With HSEsol, we obtain for hexagonal Ga2Al3B3P8 (space group P-6m2) a theoretical electronic band gap of 0.0 eV. Calculations on triclinic MgAgZn2Se4 (space group P1) with optPBE-vdW yield a theoretical electronic band gap of 0.0 eV. With PBEsol+DMFT, we obtain for rhombohedral Zr2Mn3Ga (space group R-3m) (under an applied pressure of 5 GPa) a theoretical electronic band gap of 0.0 eV. Calculations on C6H16ClN (space group P31c) (at 1 GPa) with GLLB-SC yield a theoretical electronic band gap of 10.1 eV. With rev-vdW-DF2, we obtain for ZrTiSe2Te2 (space group P3m1) a theoretical electronic band gap of 0.0 eV. With DFT-HSE06, we obtain for hexagonal Ag3Sn (space group P63/mmc) (biaxial ε_∥ = +1.6%, (10-10) plane) a theoretical electronic band gap of 0.0 eV. As measured, unstrained Ag3Sn (Pmmn) has a band gap of 0 eV (a metal, no gap). Calculations on orthorhombic SiS2 with LC-ωPBE yield a theoretical electronic band gap of 9.2 eV. Calculations on orthorhombic ordered InTe0.5S0.5 (space group Ima2) with DFT-HSE06 yield a theoretical electronic band gap of 0.4 eV. With DD-r²SCANH, we obtain for orthorhombic SrO2 (space group Pnma) (biaxial ε_∥ = +0.5%, (010) plane) a theoretical electronic band gap of 6.4 eV. Calculations on tetragonal BeNi2Si (space group P4/mmm) with HSE12s yield a theoretical electronic band gap of 0.0 eV. Calculations on trigonal LiAcFeH6 (space group P3m1) with DD-r²SCANH yield a theoretical electronic band gap of 2.5 eV. With HSE12s+SOC, we obtain for IrPtNi2Al4 (space group I4mm) (-1.5% uniaxial strain along [110]) a theoretical electronic band gap of 0.0 eV. With DFT-HSE06, we obtain for orthorhombic ordered SrSe0.25Te0.75 (space group Cmmm) (+1.2% strain applied along the [100] axis) a theoretical electronic band gap of 2.5 eV. Calculations on trigonal LaPtSbO6 (space group P-31m) with revM06 yield a theoretical electronic band gap of 4.6 eV. With rVV10, we obtain for triclinic C3H6N8 (space group P-1) (remark: doubtful: the cell isn't fully relaxed) a theoretical electronic band gap of 3.8 eV. Calculations on trigonal Ag8CuSn3 (space group P3m1) (under an applied pressure of 2 GPa) with M06-SX yield a theoretical electronic band gap of 0.0 eV.